First-principles data

Within scalar-relativistic r2SCAN, a pair of neutral Ti and Ge atoms in vacuum (lowest potential curve found, separated-atom asymptote set to zero) (remark: not checked against measurements) is found to have an energy relative to the separated atoms at R = 0.25 Å of 7669.7 eV, an energy relative to the separated atoms at R = 0.3 Å of 4973.4 eV, an energy relative to the separated atoms at R = 0.35 Å of 3412.8 eV, an energy relative to the separated atoms at R = 0.4 Å of 2439.3 eV, an energy relative to the separated atoms at R = 0.45 Å of 1712.3 eV and an energy relative to the separated atoms at R = 0.5 Å of 1214.8 eV.

Within RPBE + transition-state theory with r2SCAN vibrations, Pd₂Si (dipalladium silicide) (space group P6̄2m, hexagonal) (off-stoichiometric, +0.2 at.% Si) (remark: the same calculation in r2SCAN missed its lab check on diffusion in compounds; the vibrations may not be converged with the k-points; a lower path may exist; the crystal distorts easily, so it may depend on the cell; may be far off, as the crystal is nearly unstable) is found to have a lg(D_⊥c/(cm²/s)) of Si, net-transport non-tracer diffusivity, T = 100 °C of -30.4, a lg(D_⊥c/(cm²/s)) of Si, net-transport non-tracer diffusivity, T = 300 °C of -20.3 and a lg(D_⊥c/(cm²/s)) of Si, net-transport non-tracer diffusivity, T = 400 °C of -17.6.